CeMg2Si2-type As2BaPd2 (r2SCAN-relaxed structure) was studied in LAK + Boltzmann transport with a constant mean free path (remark: the same calculation in r2SCAN missed its lab check), where its ordinary weak-field Hall coefficient at 295 K (negative if electron-like) (field along a) equals 2.11 ×10⁻¹⁰ m³/C, its ordinary weak-field Hall coefficient at 295 K (negative if electron-like) (field along c) equals -0.197 ×10⁻¹⁰ m³/C and its ordinary weak-field Hall coefficient at 295 K (negative if electron-like) (averaged over directions) equals 1.34 ×10⁻¹⁰ m³/C. polar o-ZrO2 with 12.5% of the cations replaced by Bi and 3.12% of the O sites left vacant as compensation (0 GPa, one Zr28Bi4O62 quasirandom supercell, spatially uniform +P to −P switching, cross-plane oxygen motion through Pbcm) was studied in HSE06 on r²SCAN+rVV10 geometries, where its calculated band gap (at the transition state) equals 3.47 eV. An N atom (bonded to 2 C, and to Hf of the surface) of intact adsorbed imidazole on OH-terminated m-HfO2(-111) (terminal OH: 2.3 nm⁻², bridging OH: 2.3 nm⁻²) (surface coverage 0.76 nm⁻²) was studied in PBEsol ΔSCF on r²SCAN+rVV10 geometries (remark: not checked against measurements), where its core-level N 1s binding-energy shift (relative to N bonded to 2 C in gaseous imidazole) equals 0.68 eV. Within rev-vdW-DF2, a layer of atomic F on the Ni/Si-terminated NiSi(111) surface (axes b < a < c, 5.2 F atoms/nm²) (remark: this method missed its lab check on pure metals) is found to have a mean adsorption energy per F atom (F taken from gaseous HF minus ½ H2, negative if exothermic) of -1.60 eV. The reaction Ru(EtCp)2 → Ru(EtCp)* + EtCp* (Ru(EtCp)2 = bis(ethylcyclopentadienyl)ruthenium) on bare cobalt(0001) (A = 0.84 nm² per cell) was studied in RPBE//r²SCAN+rVV10 (remark: r2SCAN+rVV10 missed its lab check on barriers; a higher saddle may lie on the way; a lower, reacted state exists; crowded by its periodic images), where its activation barrier (from the adsorbed state) equals 1.22 eV. the reaction Ni(cyclo[C(CHCH3)CHCHCHCH])(EtCp)* → Ni(EtCp)* + cyclo[C(CHCH3)CHCHCHCH]* on Si-terminated NiSi2(111) was studied in rev-vdW-DF2, where its Ni-C distance in the transition state (breaking bond) equals 2.29 Å, its magnitude of the transition state's imaginary frequency (rigid slab) equals 82 cm-1, its net Bader charge on the adsorbate in the transition state equals -1.03 e and its zero-point correction to the forward barrier equals -0.01 eV. Within DD-RSH-CAM, substitutional Ru (RuC) in diamond (carbon) is found to have an emission width at 300 K (hole capture at charge -1) of 0.43 eV. Within rev-vdW-DF2, CH2CH adsorbed on Rh(111) precovered with 4.0 CH per nm² (1.01 nm² cell) is found to have a net Bader charge on the adsorbate of -0.19 e, a work function change on adsorption of -0.23 eV and a highest harmonic wavenumber of the adsorbate of 2978 cm-1. Within HSE06 hybrid DFT, Mn on Ge's site in diamond-cubic Ge in Fd-3m (in its lowest form at each charge) is found to have a transition level above the valence band top at a hydrostatic volume change of -1.5% (-1/-2) of 0.374 eV, a transition level above the valence band top at a hydrostatic volume change of +1.5% (-1/-2) of 0.340 eV, a transition level above the valence band top at -2% biaxial strain in the (001) plane in the most favourable orientation (-1/-2) of 0.374 eV, a transition level above the valence band top at +2% biaxial strain in the (001) plane in the most favourable orientation (-1/-2) of 0.266 eV and a transition level above the valence band top at +1% strain under uniaxial stress along [110] in the most favourable orientation (-1/-2) of 0.332 eV. Within PBE0-D3(BJ)//ωB97X-D3(BJ), the reaction SnFCl(g) + e⁻ → SnCl⁻(g) + F(g) (remark: not checked against measurements) is found to have a thermochemical threshold energy at 0 K of 3.58 eV. The reaction Ge2H6 → GeH2(GeH3)* + H* (opening one of the surface's Si-Si bonds) on Si(100)-(2×1):Cl with one Cl per dimer atom (lateral cell area 1.18 nm², under 10 Pa of gas) was studied in transition-state theory on r²SCAN+rVV10 (remark: this method missed its lab check on sticking probabilities; a lower path may exist; with estimated vibrations), where its log10 of the prefactor of the reaction from the adsorbed state in s⁻¹ (250 °C) equals 11.4 and its log10 of the rate constant of the reaction from the adsorbed state in s⁻¹ (250 °C) equals -8.9. Within ωB97M-V//ωB97X-D3(BJ), the gas-phase dissociative electron attachment e⁻ + GaHEt → GaEt + H⁻ (remark: not checked against measurements) is found to have a thermochemical threshold energy at 0 K of 0.86 eV. gaseous SiMe3(NHtBu) (name: (tert-butylamino)trimethylsilane) was studied in ωB97X-D3(BJ), where its Si-C distance (center to ligand) equals 1.878 Å, its Si-N distance equals 1.731 Å, its smallest C-Si-C angle equals 108 degrees, its largest C-Si-C angle equals 109 degrees, its smallest C-Si-N angle equals 105 degrees and its largest C-Si-N angle equals 114 degrees. Within r²SCAN ΔSCF on r²SCAN+rVV10 geometries, a Cl atom (bonded to 3 Y of the surface) of reacted MoO2Cl2 (split into ClMoO2 (on O and Y) and Cl (on Y)) on clean Y2O3(111) (bixbyite, space group Ia-3) (surface coverage 0.52 nm⁻²) (remark: its lab check passed, but had no case like this; other products may be lower) is found to have a core-level Cl 2p3/2 binding energy (from the vacuum level of the adsorbate-free surface, calibrated to one measured line) of 203.18 eV. Within PBEsol on HSE06 geometries, a N substitutional on O (NO) in magnesia in Fm-3m (charge +2, spin 1/2, about C2v symmetry, nucleus: O with 6 Mg at 2.10 to 2.16 Å, 2.72 Å from the atom with the most spin, mean of 4 alike) (remark: this charge is never the stable one) is found to have an isotropic ¹⁷O hyperfine coupling a of -1.61 MHz, an axial ¹⁷O hyperfine coupling b (A∥ = a + 2b) of -5.74 MHz and a net spin on the atom (in its Voronoi cell) of 0.035 electrons. Within DFT-LDA, an anatase TiO2 supercell of 8 formula units with 2 Ti replaced by Al and 1 O vacancy (energetically most favorable arrangement found, stress-free cell (P-1), referred to ideal anatase axes with a ≤ b, mechanically clamped single-domain response at 0 K) (remark: the same calculation in r2SCAN+rVV10 missed its lab check; the anatase cell is partly reconstructed; a lower form of the anatase cell exists; its symmetry isn't settled) is found to have a permittivity between fields of ±1 MV/cm (along b) of 20.7, a polarization induced by 1 MV/cm (along b) of 1.74 μC/cm² and an energy density stored at 1 MV/cm (along b) of 0.87 J/cm³.